First-principles data

Crystal	Space group	Case	Theory	Remark	Result
BH3 on F-terminated monoclinic HfO2(-111), 18.3 F per nm²	-	non-dissociative adsorption, θ = 0.76 nm⁻²	rev-vdW-DF2//r²SCAN+rVV10	not checked against measurements; the surface is metastable, as it has a lower form	adsorption energy using one-half the total energy of free B2H6 as the zero 0.35 eV
Mo(110) (clean surface)	-	reaction MoO2Cl2 → MoO2Cl2* (between the inhibitors) at a full inhibitor layer of butylamine (bound by BuNH2 → C4H10N* + ½ H2; 5.9 per nm²), surface cell area 1.54 nm², p = 10 Pa	transition-state theory on optB88-vdW//r²SCAN+rVV10	not checked against measurements; from a constrained structure, not a true saddle; the adsorbed precursor is ionized, so this holds only at about one per cell; the inhibitors move aside, over an unknown barrier; the top may be a constrained point on the way into the layer; with estimated vibrations	base-10 logarithm of the per-site net rate in s⁻¹ at 250 °C, assuming no competing reactions -16.2; base-10 logarithm of the per-site net rate in s⁻¹ at 400 °C, assuming no competing reactions -12.7; base-10 logarithm of the per-site net rate in s⁻¹ at 550 °C, assuming no competing reactions -10.4
5-layer stack of InSe in AbbA BccB AbbA BccB AbbA stacking	-	site letters run upward through the stack, cations lowercase and anions uppercase	r²SCAN+rVV10	not checked against measurements	zone-center conduction-band minimum (CBM) measured from the upper-surface vacuum level -4.578 eV; wavefunction weight on layer 1 from the bottom at the conduction band edge Ec 14 %; wavefunction weight on layer 2 from the bottom at the conduction band edge Ec 23 %; wavefunction weight on layer 3 from the bottom at the conduction band edge Ec 26 %; wavefunction weight on layer 4 from the bottom at the conduction band edge Ec 23 %; wavefunction weight on layer 5 from the bottom at the conduction band edge Ec 14 %
amorphous SiO2 with a surface Si-CH3 density of 4.1 nm⁻²	-	surface O atom (bonded to 2 Si; 2.8 Å below the adsorbate-free surface's top heavy atom) beside reacted ClF3 (split into ClF (with no bond to the surface), CH3F (with CH3 from the slab, with no bond to the surface) and F (on Si)), θ = 0.69 nm⁻²	r²SCAN on r²SCAN+rVV10 geometries	one small patch, and a learned potential made the glass; other products may be lower	ground-state Bader charge of O -1.63 e; Bader charge on O in the core-hole state, including the charge of the hole -0.90 e
Si(100)-(2×1), with one F on each dimer atom	-	one impact of a neutral 15 eV Ar atom, incident along the normal, on a line that passes 1.31 Å from Si 2.5 Å below the top and 0.63 Å from Si 3.9 Å below the top, slab at 0 K, at the moment of the greatest force on the projectile	r²SCAN molecular dynamics	one trajectory, not a mean	F_net on the projectile 10.4 eV/Å; internuclear distance between the projectile and the closest Si atom 1.97 Å; projectile depth below the topmost host atom (negative if above) 1.14 Å; kinetic energy of the projectile 5.29 eV
NO adsorbed on Ru(0001) precovered with 1.3 PhEt per nm²	-	1.59 nm² cell, PhEt: ethylbenzene	rev-vdW-DF2	this method missed its lab check on clean surfaces; the clean surface's cell may differ in width	coverage-induced change in adsorption energy from the clean surface (positive if weaker) -0.09 eV
F on O's site in amorphous InGaZnO4	-	at an O site originally bonded to Ga at 1.89 Å, Zn at 2.07 Å, In at 2.13 Å, Zn at 2.15 Å	HISS	a learned potential made the glass; not checked against measurements; one site in one model; includes a lasting rearrangement of the glass	(+/-) transition level below the conduction band -0.25 eV
gas-phase dissociation RhCp(CO)(N2) → RhCp(CO) + N2	-	-	ωB97M-V//ωB97X-D3(BJ)	not checked against measurements; a ground state's spin is unsure	bond dissociation energy (BDE) at 0 K 0.94 eV
AlRh	Pm-3m, no. 221	substitutional Mo on the Al sublattice at an anti-phase boundary on (110), R = 1/2[1-11], after in-plane sliding away from the ideal structure	DFT (r2SCAN)	-	μ(Mo) far from the fault 1.44 Bohr magnetons
β-ZrF4 (-111) surface	-	ligand transfer F* + Sn(acac)2 → acac* + SnF(acac), which hands acac to a top Zr atom (originally bonded to 6 F), simulation cell with a 1.80 nm² cross-section parallel to the surface	rev-vdW-DF2//r²SCAN+rVV10	r2SCAN+rVV10 missed its lab check on barriers; a lower path may exist; no saddle was found	overall activation barrier including product desorption (maximum energy increase from any state to a subsequent one) 1.12 eV
bare (101) surface of anatase TiO2	-	Cl atom (in Cl3MoO; bonded to Mo; Cl-Mo 2.25 Å) of reacted MoOCl4 (split into Cl3MoO (on O and Ti) and Cl (on Ti)), θ = 0.86 nm⁻²	PBEsol ΔSCF on r²SCAN+rVV10 geometries	not checked against measurements; other products may be lower	Cl 2p3/2 core-level shift with respect to Mo-bound Cl in gaseous MoOCl4 -1.43 eV
gas-phase ion-pair formation e⁻ + Cu(allyl)2 → Cu(allyl)⁺ + allyl⁻ + e⁻	-	-	PBE0-D3(BJ)//ωB97X-D3(BJ)	not checked against measurements	thermochemical onset at 0 K 8.35 eV
gas-phase reaction TaMe2 → TaMe + Me	-	-	a collision-limit estimate on ωB97M(2)//PBE0-D3(BJ)	not checked against measurements; a ground state's spin is unsure	log10 k∞ (s⁻¹), upper bound, 200 °C -16.8; log10 k∞ (s⁻¹), upper bound, 300 °C -10.9; log10 k∞ (s⁻¹), upper bound, 400 °C -6.8
4-layer WSe2 with AbA BcB AbA BaB stacking	-	site letters run upward through the stack, cations lowercase and anions uppercase	HSE06-D3(BJ) on r²SCAN+rVV10 geometries	not checked against measurements	electrostatic potential difference (vacuum above minus vacuum below) 0.4 mV; P_2D (out of plane, positive upward) 0.004 pC/m
3C-CSi	-	interstitial H (H_{i}), 3C stacking, Q = 0 e, electron spin 1/2, symmetry ≈ Cs	hybrid DFT (HSE06)	this charge is never the stable one; the cell is far too small for this state	N↑ − N↓ summed over all C atoms 0.22 electrons; N↑ − N↓ summed over all H atoms 0.02 electrons; N↑ − N↓ summed over all Si atoms 0.77 electrons
the gas-phase ion-pair formation e⁻ + ZnH(OiPr) → Zn(OiPr)⁺ + H⁻ + e⁻	-	-	r²SCAN-D4//ωB97X-D3(BJ)	not checked against measurements	thermochemical onset at 0 K 10.77 eV
(110) surface of tungsten carrying 3.5 F per nm² on the terrace	-	etch step *WO2F + *F → WO2F2(g) (the W is an adatom, and takes F from the terrace), simulation cell with a 1.13 nm² cross-section parallel to the surface	r²SCAN+rVV10	not checked against measurements; other bonds change too; the saddle may be that of another motion	Ea 0.31 eV; barrier for the reverse step, starting from the adsorbed products 0.19 eV; overall activation barrier including product desorption (maximum energy increase from any state to a subsequent one) 4.51 eV
perovskite SrTiO3 with 1 Zr for Ti in 8 formula units	-	stress-free, space group R3	r²SCAN+rVV10	not checked against measurements	effective coordination number (ECoN) of Ti 5.7; max. Ti displacement from ideal site 0.13 Å; average Zr bond length 2.058 Å; shortest Zr bond length 2.044 Å; effective coordination number (ECoN) of Zr 6; max. Zr displacement from ideal site 0.03 Å
the gas-phase reaction SiCl(CH3)3 + Si(OH)(NH2)3 → Si(CH3)3(OSi(NH2)3) + HCl	-	second reactant: a molecular model of a silanol on nitride; surface modeled: silicon nitride	PBE0-D3(BJ)//ωB97X-D3(BJ)	not checked against measurements	enthalpic barrier at 298 K from infinitely separated reactants along the singlet reaction path 89.2 kJ mol⁻¹
AlH(CH3)Cl* → Al(CH3)Cl* + H* on Al/Ni-terminated NiAl(110)	-	-	rev-vdW-DF2	this method puts whole depositions too far uphill	ΔrE for separately adsorbed species -0.09 eV
amorphous InGaZnO_x (In/Ga/Zn molar ratio 3/1/2)	-	In atom (neighbours O at 2.14, 2.17, 2.17, 2.21, 2.28 and 2.45 Å; nearest metal Zn at 3.16 Å), defect-free, melt-quenched sample 2	LAK ΔSCF on r²SCAN geometries	not checked against measurements; a learned potential made the glass	In 3d core-level binding energy shift relative to the In average in the defect-free film 0.19 eV
Al2Cu	I4/mcm, no. 140	-	DFT (r2SCAN)	-	Fermi-level density of states D(EF) of the bulk crystal 0.309 states/(eV atom)
β-phase Si3N4 (0001) surface with areal densities of 6.0 NH2/nm² and 6.0 NH/nm²	-	band of the antisymmetric N-H stretch of hydrogen-bonded NH2 bonded to Hf and Si (one mode per cell) at the reacting site after the step N-H* + Hf(OMe)4 → N-Hf(OMe)3* + MeOH, cell covering 1.5 square nanometres	r²SCAN+rVV10	such values missed their lab check in r2SCAN+rVV10; the product may have lower forms; rough for a hydrogen-bonded group	anharmonic frequency (Morse estimate) 3340 cm-1
gas-phase reaction NH2CH2CH2NH2 → CH2CH2NH2 + NH2	-	-	a collision-limit estimate on CCSD(T)//PBE0-D3(BJ) with Lindemann falloff	not checked against measurements	decadic logarithm of the maximum rate coefficient in s⁻¹ at 300 °C in 100 Pa of N2 -13.4
glassy SiO_x at x = 1.5 (Si44O66 structural model)	-	reaction Si-Si + HF → Si-F + H-Si of one molecule with one Si-Si bond, lowest obtained in a survey of bonds of the same type	r²SCAN on r²SCAN+rVV10 geometries	the same calculation in r2SCAN+rVV10 missed its lab check on reaction energies; the glass is a bond-switching model	E(product) − E(empty glass) − E(free molecule) -1.81 eV
interfacial Nb at coincident Mo(001)/TiN(001)	-	one impurity atom per 0.79 nm², near-coincidence match of 8:9 surface cells, in-plane rotation 45°, misfit accommodated by straining TiN -0.7% and -0.7%	DFT (r2SCAN)	not checked against measurements; an idealized interface, with no sites tried inside the TiN; may not be fully relaxed	free-surface segregation energy in molybdenum, solute on the Mo fracture surface, referenced to a bulk substitutional site (negative if bound) -0.24 eV
aqueous cleavage of the Si-Si bond of SiH(OH)-SiH2 in the ring SiH(OH)(SiH2)3 (a cluster model of amorphous silicon) by OH⁻	-	3 extra explicit H2O, [etchant] = 1 M, associative pathway	ωB97M-V/SMD//B3LYP-D4	this method missed its lab check	Eel(reactant complex) − Eel(separated reactants) -77.6 kJ mol⁻¹; ΔE_elec of TS1 (Si-O formation) vs. separated reactants -41.9 kJ mol⁻¹; ΔEel (separated reactants → INT1 adduct) -86.2 kJ mol⁻¹; electronic energy of the second transition state (Si–Si bond breaking) with respect to the isolated reactants -78.3 kJ mol⁻¹; electronic energy of the post-cleavage intermediate Int2 (new ligand on the central atom) relative to the separated-reactant asymptote -136.0 kJ mol⁻¹; E_rel of TS3 (2 H transfers, electronic energy, zero at isolated reactants) -98.5 kJ mol⁻¹
GaAs (F-43m) with Si on 6.25% of the As sites (1.4×10²¹ cm⁻³)	-	periodic array of neutral dopants, at the undoped r2SCAN lattice, no spin-orbit coupling	HSE06 on r²SCAN geometries	not checked against measurements	energy difference between the valence band edge and the Fermi level (Ev − EF) 0.332 eV; energy difference between the conduction band edge and the Fermi level (Ec − EF) 1.629 eV
polar orthorhombic (Pca21) ZrO2 with Te on 12.5% of the cation sites	-	stress-free, one quasi-random Zr28Te4O64 cell, single domain, axis 1 the long one and 3 along the polarization as counted from fluorite	DFT-PBEsol	not checked against measurements	piezoelectric charge constant d33 -0.8 pm/V; piezoelectric charge constant d31 -3.3 pm/V; piezoelectric charge constant d32 -2.1 pm/V; piezoelectric charge constant d15 -4.9 pm/V; piezoelectric charge constant d24 8.5 pm/V; effective piezoelectric coefficient d33,f of a clamped film along c -2.65 pm/V
free-standing (100)-cut slab of CaF₂-type CeO2 (Fm-3m) containing 6 cation planes	-	nothing adsorbed on either face	HSE06 on r²SCAN+rVV10 geometries	not checked against measurements; the k-mesh can miss a band edge	VBM depth below the mean vacuum level of the two faces 7.88 eV; Eea averaged over the two sides 4.73 eV; computed band-gap energy (counting any surface states) 3.15 eV
sinoite (N2OSi2)	-	Al–vacancy defect pair (Al_{Si}–V_{O}), charge 0, spin 1/2, about C1 symmetry, nucleus: Al with 3 N at 1.79 to 1.80 Å, part of the defect, 3.14 Å from the atom with the most spin	PBEsol on HSE06 geometries	this charge is never the stable one; the isotropic part lacks core polarization	²⁷Al Fermi contact coupling A_iso 84.3 MHz; ²⁷Al dipolar hyperfine coupling b (A∥ = a_iso + 2b) 11.8 MHz
gas-phase electron-impact dissociative ionization WFCl4 + e⁻ → Cl⁺ + WFCl3 + 2e⁻	-	-	B2GP-PLYP-D3(BJ)//ωB97X-D3(BJ)	not checked against measurements	thermochemical onset at 0 K 16.04 eV